DFT results

Formula; Symmetry; System; Functional; Remark; Result
InF₃; Pm3̄m; -; r²SCAN; doubtful; m_h* (harmonic average over directions) 3.115 m₀
MgSiO₃; R32; +2.4% strain along [11̄00], no Poisson relaxation; PBE; doubtful; m_h* (harmonic average over directions) 2.551 m₀
MgCd5S6; P31m; +2% uniaxial strain along [0001]; GLLB-SC; -; m_h* (harmonic average over directions) 0.550 m₀
ilmenite-type NaBiO₃; -; strained +5.4% in shear between [112̄0] and [11̄00]; PBEsol; doubtful; m_h* (harmonic average over directions) 5.389 m₀
Zn₂HfSiO₆; R3; -; PBEsol; -; m_h* (harmonic average over directions) 1.271 m₀
PbCdS₂; P3m1; under 2 GPa pressure; PBE; doubtful; m_h* (harmonic average over directions) 0.756 m₀
ordered Sc₀.₅In₀.₂₅Al₀.₂₅N; P2/m; -; LDA; doubtful; m_h* (harmonic average over directions) 0.444 m₀
SrAl2HfO6; I-42m; on the lattice of BaAl2HfO6; PBEsol; -; m_h* (harmonic average over directions) 0.997 m₀
alpha-Ga₂O₃; R3̄c; uniaxial strain ε = +2% along [0001]; AM05; -; m_h* (harmonic average over directions) 1.296 m₀
Al5P4As; I-4; -2% biaxial strain in the (001) plane; r²SCAN; -; "m_h* (harmonic average over directions) 0.350 m₀; E_strain 7.501 meV atom⁻¹; mean biaxial stress (tension positive) -2.862 GPa"
Na₂TiWO₆; R3; -; PBE; doubtful; m_h* (harmonic average over directions) 2.643 m₀
Mg₂PBr; R3̄m; -; PBE; doubtful; m_h* (harmonic average over directions) 0.371 m₀
CsLuTi₂O₆; Amm2; under 3 GPa pressure; mBJ; -; m_h* (harmonic average over directions) 1.721 m₀
GaAl2P3; C222; -3% biaxial strain in the (010) plane; LDA; -; m_h* (harmonic average over directions) 0.286 m₀
SrBiS2F; -; sheet; WC; -; m_h* (harmonic average over directions) 0.101 m₀
ordered W₀.₇₅Mo₀.₂₅S₂; P6̄m2; -; rev-vdW-DF2; -; m_h* (harmonic average over directions) 0.734 m₀
Y₃InAlN₅; Cm; -; PBEsol; -; m_h* (harmonic average over directions) 0.591 m₀
ScTaO₄; I4̄m2; uniaxial strain ε = +3% along [100]; r²SCAN; -; "m_h* (harmonic average over directions) 1.947 m₀; E_strain 11.22 meV atom⁻¹; uniaxial normal stress (compression negative) 9.130 GPa"
HfZrTi2O8; C2/m; -1% biaxial strain in the (100) plane; LAK; -; m_h* (harmonic average over directions) 2.106 m₀
Ba₂AlNbO₆; P4/mmm; -; PBEsol+U; doubtful: the gap is so narrow that the bands may be inverted; m_h* (harmonic average over directions) 1.317 m₀
ordered Sc₀.₄In₀.₂Ga₀.₄N; R3̄m; at the lattice parameters of Sc₂InAl₂N₅; PBEsol; doubtful; m_h* (harmonic average over directions) 0.466 m₀
ordered YSc₀.₅Ga₀.₅N₂; R3̄m; uniaxial strain ε = -1.5% along [11̄00]; mBJ; -; m_h* (harmonic average over directions) 0.712 m₀
ordered AlP₀.₇₅As₀.₂₅; Amm2; -; PBEsol; -; m_h* (harmonic average over directions) 0.320 m₀
PbZrO₃; P4mm; -; PBEsol; -; m_h* (harmonic average over directions) 0.565 m₀